DFT results

1. Cl6KMgSm (space group P-31c, #163): r2SCAN+rVV10 shifted to the HSE06 gap (remark: 4f levels left out) E_onset (direct absorption, α = 1/μm) 6.57 eV, computed onset–gap separation (E_onset − E_gap) 0.10 eV, E_onset (direct absorption, α = 10/μm) 6.70 eV, linear absorption coefficient (direct transitions, 589 nm) 0.00 per μm, theoretical maximum power conversion efficiency of a 0.5 μm thick solar cell from direct absorption 0.0 %
2. C8H10BaN4O8 (space group P-1, #2): r2SCAN+rVV10 shifted to the HSE06 gap E_onset (direct absorption, α = 1/μm) 4.79 eV, computed onset–gap separation (E_onset − E_gap) 0.01 eV, E_onset (direct absorption, α = 10/μm) 4.82 eV, linear absorption coefficient (direct transitions, 589 nm) 0.00 per μm, theoretical maximum power conversion efficiency of a 0.5 μm thick solar cell from direct absorption 0.0 %
3. Ca3S2Cl2 (space group C2/m): r2SCAN+rVV10 shifted to the HSE06 gap E_onset (direct absorption, α = 1/μm) 4.61 eV, computed onset–gap separation (E_onset − E_gap) 0.31 eV, E_onset (direct absorption, α = 10/μm) 4.89 eV, linear absorption coefficient (direct transitions, 589 nm) 0.00 per μm, theoretical maximum power conversion efficiency of a 0.5 μm thick solar cell from direct absorption 0.0 %
4. CsH6IrZn (space group P312, #149): r2SCAN shifted to the HSE06 gap E_onset (direct absorption, α = 1/μm) 4.10 eV, computed onset–gap separation (E_onset − E_gap) 0.31 eV, E_onset (direct absorption, α = 10/μm) 4.32 eV, linear absorption coefficient (direct transitions, 589 nm) 0.00 per μm, theoretical maximum power conversion efficiency of a 0.5 μm thick solar cell from direct absorption 0.0 %
5. GaS6Y3 (space group Cmc2_1, #36): r2SCAN shifted to the HSE06 gap E_onset (direct absorption, α = 1/μm) 3.34 eV, computed onset–gap separation (E_onset − E_gap) 0.25 eV, E_onset (direct absorption, α = 10/μm) 3.90 eV, linear absorption coefficient (direct transitions, 589 nm) 0.00 per μm, theoretical maximum power conversion efficiency of a 0.5 μm thick solar cell from direct absorption 2.1 %
6. CaI2N2 (space group C2/m, #12): r2SCAN shifted to the HSE06 gap+SOC E_onset (direct absorption, α = 1/μm) 5.29 eV, computed onset–gap separation (E_onset − E_gap) 0.74 eV, E_onset (direct absorption, α = 10/μm) 5.33 eV, linear absorption coefficient (direct transitions, 589 nm) 0.00 per μm, theoretical maximum power conversion efficiency of a 0.5 μm thick solar cell from direct absorption 0.0 %
7. Ag2CaF6Ni (space group Pmmn, #59): r2SCAN+U shifted to the HSE06 gap E_onset (direct absorption, α = 1/μm) 4.34 eV, computed onset–gap separation (E_onset − E_gap) 0.77 eV, E_onset (direct absorption, α = 10/μm) 6.01 eV, linear absorption coefficient (direct transitions, 589 nm) 0.00 per μm, theoretical maximum power conversion efficiency of a 0.5 μm thick solar cell from direct absorption 0.0 %
8. CaLa2O6Ti (space group P2_1/c, #14): r2SCAN shifted to the HSE06 gap E_onset (direct absorption, α = 1/μm) 5.09 eV, computed onset–gap separation (E_onset − E_gap) 0.11 eV, E_onset (direct absorption, α = 10/μm) 5.24 eV, linear absorption coefficient (direct transitions, 589 nm) 0.00 per μm, theoretical maximum power conversion efficiency of a 0.5 μm thick solar cell from direct absorption 0.0 %
9. Br8Sr3Tl2 (space group C2/m, #12): r2SCAN shifted to the HSE06 gap+SOC E_onset (direct absorption, α = 1/μm) 4.63 eV, computed onset–gap separation (E_onset − E_gap) 0.15 eV, E_onset (direct absorption, α = 10/μm) 4.80 eV, linear absorption coefficient (direct transitions, 589 nm) 0.00 per μm, theoretical maximum power conversion efficiency of a 0.5 μm thick solar cell from direct absorption 0.0 %
10. BaCo2(AsO4)2 (space group R-3): r2SCAN+U shifted to the HSE06 gap E_onset (direct absorption, α = 1/μm) 4.21 eV, computed onset–gap separation (E_onset − E_gap) 0.42 eV, E_onset (direct absorption, α = 10/μm) 5.70 eV, linear absorption coefficient (direct transitions, 589 nm) 0.00 per μm, theoretical maximum power conversion efficiency of a 0.5 μm thick solar cell from direct absorption 0.0 %
11. K3Ni2AsO6 (space group C2/m): r2SCAN+U shifted to the HSE06 gap E_onset (direct absorption, α = 1/μm) 5.02 eV, computed onset–gap separation (E_onset − E_gap) 0.73 eV, E_onset (direct absorption, α = 10/μm) 5.17 eV, linear absorption coefficient (direct transitions, 589 nm) 0.00 per μm, theoretical maximum power conversion efficiency of a 0.5 μm thick solar cell from direct absorption 0.0 %
12. RbHf2(PO4)3 (space group R-3c): r2SCAN shifted to the HSE06 gap E_onset (direct absorption, α = 1/μm) 7.25 eV, computed onset–gap separation (E_onset − E_gap) 0.18 eV, E_onset (direct absorption, α = 10/μm) 7.37 eV, linear absorption coefficient (direct transitions, 589 nm) 0.00 per μm, theoretical maximum power conversion efficiency of a 0.5 μm thick solar cell from direct absorption 0.0 %
13. Br6GaKPa (space group P-31c, #163): r2SCAN+rVV10 shifted to the HSE06 gap E_onset (direct absorption, α = 1/μm) 4.72 eV, computed onset–gap separation (E_onset − E_gap) 1.33 eV, E_onset (direct absorption, α = 10/μm) 4.83 eV, linear absorption coefficient (direct transitions, 589 nm) 0.00 per μm, theoretical maximum power conversion efficiency of a 0.5 μm thick solar cell from direct absorption 0.1 %
14. C6H12PN3S (space group R3m, #160): r2SCAN+rVV10 shifted to the HSE06 gap E_onset (direct absorption, α = 1/μm) 5.74 eV, computed onset–gap separation (E_onset − E_gap) 0.22 eV, E_onset (direct absorption, α = 10/μm) 5.87 eV, linear absorption coefficient (direct transitions, 589 nm) 0.00 per μm, theoretical maximum power conversion efficiency of a 0.5 μm thick solar cell from direct absorption 0.0 %
15. C16H18O2 (space group C2/c, #15): r2SCAN+rVV10 shifted to the HSE06 gap E_onset (direct absorption, α = 1/μm) 4.57 eV, computed onset–gap separation (E_onset − E_gap) 0.03 eV, E_onset (direct absorption, α = 10/μm) 4.72 eV, linear absorption coefficient (direct transitions, 589 nm) 0.00 per μm, theoretical maximum power conversion efficiency of a 0.5 μm thick solar cell from direct absorption 0.0 %
16. C3H5N2NaO4S (space group P21/c): r2SCAN+rVV10 shifted to the HSE06 gap E_onset (direct absorption, α = 1/μm) 6.30 eV, computed onset–gap separation (E_onset − E_gap) 0.02 eV, E_onset (direct absorption, α = 10/μm) 6.41 eV, linear absorption coefficient (direct transitions, 589 nm) 0.00 per μm, theoretical maximum power conversion efficiency of a 0.5 μm thick solar cell from direct absorption 0.0 %
17. SrCuZn(PO4)2 (space group P-1): r2SCAN shifted to the HSE06 gap E_onset (direct absorption, α = 1/μm) 4.27 eV, computed onset–gap separation (E_onset − E_gap) 0.02 eV, E_onset (direct absorption, α = 10/μm) 5.32 eV, linear absorption coefficient (direct transitions, 589 nm) 0.00 per μm, theoretical maximum power conversion efficiency of a 0.5 μm thick solar cell from direct absorption 0.0 %
18. KCaMoF6 (space group P-31c): r2SCAN+U shifted to the HSE06 gap E_onset (direct absorption, α = 1/μm) 7.08 eV, computed onset–gap separation (E_onset − E_gap) 2.51 eV, E_onset (direct absorption, α = 10/μm) 8.42 eV, linear absorption coefficient (direct transitions, 589 nm) 0.00 per μm, theoretical maximum power conversion efficiency of a 0.5 μm thick solar cell from direct absorption 0.0 %
19. C9H7Br2NO2 (space group Cc, #9): r2SCAN+rVV10 shifted to the HSE06 gap E_onset (direct absorption, α = 1/μm) 4.39 eV, computed onset–gap separation (E_onset − E_gap) 0.00 eV, E_onset (direct absorption, α = 10/μm) 4.45 eV, linear absorption coefficient (direct transitions, 589 nm) 0.00 per μm, theoretical maximum power conversion efficiency of a 0.5 μm thick solar cell from direct absorption 0.0 %
20. ClF2HPb (space group P2_1/m, #11): r2SCAN shifted to the HSE06 gap E_onset (direct absorption, α = 1/μm) 5.46 eV, computed onset–gap separation (E_onset − E_gap) 0.25 eV, E_onset (direct absorption, α = 10/μm) 5.68 eV, linear absorption coefficient (direct transitions, 589 nm) 0.00 per μm, theoretical maximum power conversion efficiency of a 0.5 μm thick solar cell from direct absorption 0.0 %
21. Li3PdGa3O8 (space group R-3m): r2SCAN shifted to the HSE06 gap E_onset (direct absorption, α = 1/μm) 4.37 eV, computed onset–gap separation (E_onset − E_gap) 0.71 eV, E_onset (direct absorption, α = 10/μm) 4.75 eV, linear absorption coefficient (direct transitions, 589 nm) 0.00 per μm, theoretical maximum power conversion efficiency of a 0.5 μm thick solar cell from direct absorption 0.0 %
22. C3H4N4O2 (space group P2_1/c, #14): r2SCAN+rVV10 shifted to the HSE06 gap E_onset (direct absorption, α = 1/μm) 6.36 eV, computed onset–gap separation (E_onset − E_gap) 0.02 eV, E_onset (direct absorption, α = 10/μm) 7.03 eV, linear absorption coefficient (direct transitions, 589 nm) 0.00 per μm, theoretical maximum power conversion efficiency of a 0.5 μm thick solar cell from direct absorption 0.0 %
23. Ba3MgO9TiW (space group P6_3mc, #186): r2SCAN shifted to the HSE06 gap E_onset (direct absorption, α = 1/μm) 4.59 eV, computed onset–gap separation (E_onset − E_gap) 0.25 eV, E_onset (direct absorption, α = 10/μm) 5.00 eV, linear absorption coefficient (direct transitions, 589 nm) 0.00 per μm, theoretical maximum power conversion efficiency of a 0.5 μm thick solar cell from direct absorption 0.0 %
24. Ca2YSbO6 (space group Pc): r2SCAN shifted to the HSE06 gap E_onset (direct absorption, α = 1/μm) 6.00 eV, computed onset–gap separation (E_onset − E_gap) 0.24 eV, E_onset (direct absorption, α = 10/μm) 6.40 eV, linear absorption coefficient (direct transitions, 589 nm) 0.00 per μm, theoretical maximum power conversion efficiency of a 0.5 μm thick solar cell from direct absorption 0.0 %
25. Ga2O5Ti (space group C2/c, #15): r2SCAN shifted to the HSE06 gap E_onset (direct absorption, α = 1/μm) 4.29 eV, computed onset–gap separation (E_onset − E_gap) 0.23 eV, E_onset (direct absorption, α = 10/μm) 4.68 eV, linear absorption coefficient (direct transitions, 589 nm) 0.00 per μm, theoretical maximum power conversion efficiency of a 0.5 μm thick solar cell from direct absorption 0.0 %
26. CsPbGaF6 (space group P312): r2SCAN shifted to the HSE06 gap E_onset (direct absorption, α = 1/μm) 6.15 eV, computed onset–gap separation (E_onset − E_gap) 0.36 eV, E_onset (direct absorption, α = 10/μm) 6.24 eV, linear absorption coefficient (direct transitions, 589 nm) 0.00 per μm, theoretical maximum power conversion efficiency of a 0.5 μm thick solar cell from direct absorption 0.0 %
27. Cs2Mg(SCN)4·2H2O (space group C2/c, #15): r2SCAN+rVV10 shifted to the HSE06 gap E_onset (direct absorption, α = 1/μm) 5.15 eV, computed onset–gap separation (E_onset − E_gap) 0.04 eV, E_onset (direct absorption, α = 10/μm) 5.55 eV, linear absorption coefficient (direct transitions, 589 nm) 0.00 per μm, theoretical maximum power conversion efficiency of a 0.5 μm thick solar cell from direct absorption 0.0 %
28. C10H18O5 (space group C2, #5): r2SCAN+rVV10 shifted to the HSE06 gap E_onset (direct absorption, α = 1/μm) 7.28 eV, computed onset–gap separation (E_onset − E_gap) 0.57 eV, E_onset (direct absorption, α = 10/μm) 7.99 eV, linear absorption coefficient (direct transitions, 589 nm) 0.00 per μm, theoretical maximum power conversion efficiency of a 0.5 μm thick solar cell from direct absorption 0.0 %
29. Ba2O8SrV2 (space group R-3m, #166): r2SCAN shifted to the HSE06 gap E_onset (direct absorption, α = 1/μm) 5.56 eV, computed onset–gap separation (E_onset − E_gap) 0.18 eV, E_onset (direct absorption, α = 10/μm) 5.69 eV, linear absorption coefficient (direct transitions, 589 nm) 0.00 per μm, theoretical maximum power conversion efficiency of a 0.5 μm thick solar cell from direct absorption 0.0 %
30. Cs2K3NpO6 (space group C2/m, #12): r2SCAN shifted to the HSE06 gap E_onset (direct absorption, α = 1/μm) 4.30 eV, computed onset–gap separation (E_onset − E_gap) 1.01 eV, E_onset (direct absorption, α = 10/μm) 4.42 eV, linear absorption coefficient (direct transitions, 589 nm) 0.00 per μm, theoretical maximum power conversion efficiency of a 0.5 μm thick solar cell from direct absorption 0.3 %
31. CsRb2FeCl5 (space group I4/mcm): r2SCAN+U+rVV10 shifted to the HSE06 gap E_onset (direct absorption, α = 1/μm) 4.07 eV, computed onset–gap separation (E_onset − E_gap) 0.38 eV, E_onset (direct absorption, α = 10/μm) 5.58 eV, linear absorption coefficient (direct transitions, 589 nm) 0.00 per μm, theoretical maximum power conversion efficiency of a 0.5 μm thick solar cell from direct absorption 0.0 %
32. AtFrO8S2 (space group C2/m, #12): r2SCAN shifted to the HSE06 gap E_onset (direct absorption, α = 1/μm) 4.37 eV, computed onset–gap separation (E_onset − E_gap) 0.43 eV, E_onset (direct absorption, α = 10/μm) 4.62 eV, linear absorption coefficient (direct transitions, 589 nm) 0.00 per μm, theoretical maximum power conversion efficiency of a 0.5 μm thick solar cell from direct absorption 0.0 %